Calculated properties

gaseous MoCl(OH), name: chloro(hydroxo)molybdenum by G0W0@ωB97X-D3(BJ)//ωB97X-D3(BJ) (remark: not checked against measurements) -> BE of occupied level 13 (levels counted from the highest, degeneracies grouped) 16.9 eV, BE of occupied level 14 (levels counted from the highest, degeneracies grouped) 24.0 eV, BE of occupied level 15 (levels counted from the highest, degeneracies grouped) 30.4 eV
the gas-phase protolysis W(CH3)6 + HCOOH → W(HCOO)(CH3)5 + CH4 by PBE0-D3(BJ)//ωB97X-D3(BJ) (remark: the same calculation in ωB97M-V missed its lab check on activation energies) -> ΔH‡ (298 K, singlet path, vs. separated reactants) 13.8 kJ mol⁻¹
Mn_2/H:Si(100)-(2×1), each dimer atom singly H-capped, lowest-energy configuration found, surface reaction allowed by rev-vdW-DF2 (remark: the same calculation in r2SCAN+rVV10 missed its lab check; an atom lies within the surface; the lowest form lies wholly beneath the top layer; it reacts with the surface, and a lower structure may well be missing) -> energy released per atom when isolated adatoms aggregate into the cluster (positive if exothermic) 0.21 eV, Eb/n relative to isolated gas-phase atoms (positive = bound) 2.25 eV
rhombohedral perovskite lanthanum aluminium oxide, Hf_Al–N_O complex, most stable configuration of each charge state by r²SCAN (remark: not checked against measurements) -> trap level Et − Ev (2+/0) 0.57 eV
amorphous In-Ga-Zn oxide (In:Ga:Zn = 4:2:3), O atom (bonded to 2 In and 2 Ga; 3.68 Å from the defect) at an O vacancy with one H 3.5 Å away (charge -1; as H on metal; the missing O was bonded to 3 In and 1 Zn; the metals nearest to the vacant site are In at 1.9 Å, In at 2.2 Å, In at 2.2 Å, In at 2.4 Å and Zn at 2.9 Å) by LAK on r2SCAN geometries (remark: such values missed their lab check; a learned potential made the glass; it may ionize in a larger cell; metals trap two of the electrons, and in HSE06 such forms are almost never as stable as charge +1) -> C_Q (e²qQ/h) of ¹⁷O 1.59 MHz
GaSb (F-43m) at 6.25% Zn occupancy of the Ga site (1.1×10²¹ Zn atoms per cm³), neutral dopants in a periodic supercell, lattice constants fixed at the undoped r2SCAN+rVV10 values, without SOC by LAK on r2SCAN geometries (remark: not checked against measurements) -> conduction band energy at the L point with respect to the CBM in the pristine host 0.132 eV, doping-induced shift of the L valley relative to the conduction band edge -0.019 eV, CBM-referenced energy of the pristine host's conduction valley at 0.81 of the Γ→X path 0.467 eV, change in E_valley − Ec on doping for the conduction valley at k = 0.81 ΓX -0.032 eV
zinc-blende Si0.5Ge0.5, Ni_Si, an ordered alloy, charge -1, spin 1/2, about Cs symmetry, nucleus: Si with 4 Ge at 2.40 to 2.43 Å, 3.71 Å from the atom with the most spin, mean of 2 alike by HSE (remark: not the lowest state that a search found; not HSE06's ground state; the isotropic part lacks core polarization) -> smallest-magnitude principal value of the ²⁹Si hyperfine tensor -15.8 MHz, middle principal silicon-29 HFC value by magnitude -17.0 MHz, largest-magnitude principal value of the ²⁹Si hyperfine tensor -20.3 MHz
initially clean Mo(110) with 4.8 H atoms added per nm², recoil ejection of MoH from the surface, whole MoH group kicked away from the surface along its normal, ligands shared with neighbours included, 10 Mo-Mo, 1 Mo-H and 2 H-Mo surface bonds, Mo 1.10 Å below the topmost atom, 0.84 nm² slab cell at 0 K, single trajectory, 7.958 eV recoil, fragment = kicked atoms and clinging ligands, less whatever has broken away by r2SCAN molecular dynamics -> normal kinetic energy of the departing fragment at 13.99 fs 6.82 eV, normal kinetic energy of the departing fragment at 27.19 fs 5.69 eV, normal kinetic energy of the departing fragment at 44.79 fs 4.31 eV, normal kinetic energy of the departing fragment at 62.39 fs 3.17 eV, normal kinetic energy of the departing fragment at 84.39 fs 2.02 eV, normal kinetic energy of the departing fragment at 110.79 fs 1.19 eV
H loss from adsorbed CoH(PF3)4 to give Co(PF3)4* and H* on the Co/Si termination of CoSi(100) in the presence of preadsorbed Si (12.8 atoms nm⁻²), supercell area of 1.56 nm² by RPBE//rev-vdW-DF2 (remark: no saddle was found on the path; the clean surface's cell may differ in width; the clean surface's value is doubtful) -> gas-referenced peak energy of the proposed pathway relative to that on the bare surface 0.00 eV
gas-phase reaction GaH3(py) → GaH3 + pyridine, py: pyridine by ωB97M-V//PBE0-D3(BJ) (remark: this method missed its lab check) -> reaction Gibbs free energy at 500 K and 1 bar 21 kJ mol⁻¹, reaction Gibbs free energy at 700 K and 1 bar -7 kJ mol⁻¹
cubic diamond (carbon), Sb_C, charge 0, spin 1/2, about C3v symmetry, nucleus: C with 4 C at 1.52 to 1.57 Å, 2.58 Å from the atom with the most spin, mean of 3 alike by r2SCAN on HSE06 geometries (remark: the cell is far too small for this state) -> ∫(ρ↑ − ρ↓) dV over the atom's Voronoi cell 0.014 electrons
SiO2/4H-SiC(1-100) interface, Si atom (bonded to 3 C at 1.89 to 1.97 Å and 1 Si at 2.59 Å; 1.9 Å from the defect's centre; 1.9 Å into the 4H-SiC from the interface) at a C vacancy (charge -2; 3.7 Å into the 4H-SiC from the interface) in a stack by HSE06 ΔSCF (remark: atoms' shifts narrowly missed their lab check; one small model of the interface; the frozen core made Si's shifts 12% too large in test molecules) -> Si 2p BE shift vs. the same atom without the defect -2.03 eV